First-principles data

Within r2SCAN+SOC, a neutral Sc-on-Bi antisite in Sc2Cu2Bi in P4/mbm (30-atom cell) is found to have a N(E) within ~0.4 eV of E_F of 0.597 states/eV per atom.
Within DFT-HSE06, the (010) face of BeZnTe2 in Cm, monoclinic (4.1 Å thick film) is found to have an ionization potential of 6.0 eV.
BaCo2Ge2 in I4/mmm, tetragonal was studied in MS0, where its N(E) within ~0.2 eV of E_F equals 0.288 states/eV per atom.
Within PET-MAD-S 1.6 (machine-learned potential), KZnInCl6 in C2, monoclinic is found to have an average volume per atom of 28 Å3/atom.
Within DFT-HSE06, the (010) face of PtAl3 in Pnma, orthorhombic (11.5 Å thick film) is found to have a calculated energy gap of 0.0 eV.
Within DFT-PBEsol, the (100) surface of Cd2Zn3SSe4 in C2 (18.2 Å film) is found to have a CBM depth below vacuum of 4.7 eV.
The (110) face of ScHfCu in I4mm, tetragonal (11.1 Å thick film) was studied in r2SCAN+SOC, where its electron work function equals 3.4 eV.
Rh substituting for Co (site 1 of 2) in Co2NiCuAl4 in Pmm2 (1 in 8) was studied in DFT-PBEsol, where its ΔE_sub equals -0.9 eV.
In experiments on SrNbNO2 (phase not stated), the band gap is 1.8 eV. Within vdW-DF-cx, SrNbNO2 in P4mm, tetragonal is found to have a calculated largest gap near E_F of 1.549 eV and a calculated E_gap (HOMO-LUMO) of 1.549 eV.
Within MACE-MPA-0 (machine-learned potential), the (001) face of RhBiSe in P2_13, cubic (6.3 Å thick film) is found to have an E_surf of 0.6 J/m2.
Within OFR2, a neutral Al antisite on the Ga site (site 1 of 2) in In4Ga2AlP7 in R3m, rhombohedral (42-atom supercell) is found to have a calculated largest gap near E_F of 0.925 eV and a calculated E_gap (HOMO-LUMO) of 0.925 eV.
Within DFT-r2SCAN, a neutral Al vacancy (site 2 of 3) in Y2Pd3AgAl4 in P-4m2 (30-atom cell, from the pure elements) is found to have an energy of formation of 2.1 eV.
Within DFT-HSE06, a neutral N interstitial in Cr5S8 in C2/m (26-atom cell) (remark: not the ground state; doubtful: the cells may be in different spin or electronic states, so their differences needn't come from the stated change) is found to have a N(E) within ~0.4 eV of E_F of 0.116 states/eV per atom and a spin polarisation near the Fermi level of 78.43 %.
A neutral Se monovacancy (next to 3 In and 3 Sb) in a sheet of InSbSe3 (20-atom supercell) was studied in DFT-HSE06, where its calculated largest gap near E_F equals 0.951 eV and its calculated E_gap (HOMO-LUMO) equals 0.951 eV.
Within DFT-HSE06, P at the Se position in Y4AsSe3 in Pm-3m, cubic (1 out of 12) is found to have a N(E) within ~0.4 eV of E_F of 0.364 states/eV per atom.
The (10-10) face of MgScGa in P6_3/mmc, hexagonal (4.1 Å thick film) was studied in r2SCAN+SOC, where its N(E) within ~0.2 eV of E_F equals 1.131 states/eV per atom.
Within DFT-HSE06, Hf2ZrNbN4 in Pmm2 is found to have a N(E) within ~0.4 eV of E_F of 0.271 states/eV per atom.
Sr2PdAg3Zn4 in P-4m2, tetragonal was studied in DFT-r2SCAN, where its N(E) within ~0.4 eV of E_F equals 0.450 states/eV per atom.
Within DFT-PBEsol, the (11-20) face of Pt2Zn4AlSi in P-6m2, hexagonal (10.4 Å thick film) is found to have an E_surf of 1.3 J/m2.
The (100) surface of ZrNi5B2 in Immm (8.4 Å film) was studied in r2SCAN+rVV10 (remark: doubtful: it includes the strain energy of another functional's geometry), where its E_surf equals 3.0 J/m2.
Within DFT-HSE06, the (10-10) surface of Zr3Rh2PdAl3 in P-62m (6.2 Å film) (remark: doubtful: it includes the strain energy of another functional's geometry) is found to have an E_surf of 2.2 J/m2.
The (001) face of Ti2MoGe6 in C222, orthorhombic (6.7 Å thick film) was studied in SevenNet-0 (machine-learned potential), where its E_surf equals 0.9 J/m2.
BaCu2HfSe4 in I222, orthorhombic was studied in PET-OMat-S (machine-learned potential), where its enthalpy of formation equals -1.0 eV atom⁻¹.
Within DFT-HSE06, layered LiMoO2 in R-3m is found to have a N(E) within ~0.4 eV of E_F of 0.205 states/eV per atom.